{"compound": "monoclinic Hf4NiGe4", "space_group": "No. 12", "system": "(110) face, 3.5 Å film", "method": "r2SCAN", "mean distance to the nearest neighbour [Å]": 2.579, "distance between the film's outermost nuclei [Å]": 3.372, "shortest distance between two atoms [Å]": 2.426}
{"compound": "monoclinic Pd2Au2Cu", "space_group": "No. 12", "system": "(110) face, 7.1 Å film", "method": "r2SCAN", "mean distance to the nearest neighbour [Å]": 2.609, "distance between the film's outermost nuclei [Å]": 6.237, "shortest distance between two atoms [Å]": 2.557}
{"compound": "trigonal NbTi2SiC4", "space_group": "No. 156", "system": "(11-20) face, 8.1 Å film", "method": "r2SCAN", "mean distance to the nearest neighbour [Å]": 1.935, "distance between the film's outermost nuclei [Å]": 6.677, "shortest distance between two atoms [Å]": 1.786}
{"compound": "tetragonal Th2Ge", "space_group": "No. 140", "system": "(101) face, 9.3 Å film", "method": "r2SCAN", "mean distance to the nearest neighbour [Å]": 3.071, "distance between the film's outermost nuclei [Å]": 7.490, "shortest distance between two atoms [Å]": 2.901}
{"compound": "monoclinic Co2Ag2Cu", "space_group": "No. 12", "system": "(001) face, 16.6 Å film", "method": "PBEsol", "mean distance to the nearest neighbour [Å]": 2.462, "distance between the film's outermost nuclei [Å]": 15.37, "shortest distance between two atoms [Å]": 2.292}
{"compound": "rhombohedral Ni3Ge2", "space_group": "No. 166", "system": "(10-11) face, 8.3 Å film", "method": "r2SCAN", "mean distance to the nearest neighbour [Å]": 2.381, "distance between the film's outermost nuclei [Å]": 7.239, "shortest distance between two atoms [Å]": 2.361}
{"compound": "tetragonal Ni6SnSe2", "space_group": "No. 107", "system": "(100) face, 7.3 Å film", "method": "r2SCAN", "mean distance to the nearest neighbour [Å]": 2.357, "distance between the film's outermost nuclei [Å]": 6.130, "shortest distance between two atoms [Å]": 2.249}
{"compound": "BeCdSn2As4", "space_group": "I-4", "system": "(100) surface, 8.7 Å film", "method": "HSE06", "mean distance to the nearest neighbour [Å]": 2.439, "distance between the film's outermost nuclei [Å]": 8.213, "shortest distance between two atoms [Å]": 2.253}
{"compound": "monoclinic CaYO2Cl", "space_group": "No. 12", "system": "(010) face, 7.9 Å film", "method": "HSE06", "mean distance to the nearest neighbour [Å]": 2.283, "distance between the film's outermost nuclei [Å]": 6.238, "shortest distance between two atoms [Å]": 2.138}
{"compound": "tetragonal Cu2MnSiS4", "space_group": "No. 121", "system": "(100) face, 5.3 Å film", "method": "PBEsol", "mean distance to the nearest neighbour [Å]": 2.175, "distance between the film's outermost nuclei [Å]": 5.070, "shortest distance between two atoms [Å]": 2.137}
{"compound": "MgHgTe2", "space_group": "I-42d", "system": "(110) surface, 11.4 Å film", "method": "HSE06", "mean distance to the nearest neighbour [Å]": 2.770, "distance between the film's outermost nuclei [Å]": 9.636, "shortest distance between two atoms [Å]": 2.732}
{"compound": "tetragonal NiZnAl4", "space_group": "No. 141", "system": "(110) face, 8.2 Å film", "method": "r2SCAN", "mean distance to the nearest neighbour [Å]": 2.424, "distance between the film's outermost nuclei [Å]": 6.461, "shortest distance between two atoms [Å]": 2.365}
{"compound": "orthorhombic BeCd2O3", "space_group": "No. 36", "system": "(110) face, 5.0 Å film", "method": "HSE06", "mean distance to the nearest neighbour [Å]": 1.768, "distance between the film's outermost nuclei [Å]": 4.343, "shortest distance between two atoms [Å]": 1.597}
{"compound": "rhombohedral CdS", "space_group": "No. 160", "system": "(11-20) face, 4.1 Å film", "method": "HSE06", "mean distance to the nearest neighbour [Å]": 2.458, "distance between the film's outermost nuclei [Å]": 2.429, "shortest distance between two atoms [Å]": 2.455}
{"compound": "LuMn2Ge2", "space_group": "I4/mmm", "system": "(100) surface, 5.8 Å film", "method": "PBEsol", "mean distance to the nearest neighbour [Å]": 2.476, "distance between the film's outermost nuclei [Å]": 4.025, "shortest distance between two atoms [Å]": 2.335}
{"compound": "tetragonal RaAgSF", "space_group": "No. 129", "system": "(100) face, 6.4 Å film", "method": "HSE06", "mean distance to the nearest neighbour [Å]": 2.547, "distance between the film's outermost nuclei [Å]": 4.774, "shortest distance between two atoms [Å]": 2.414}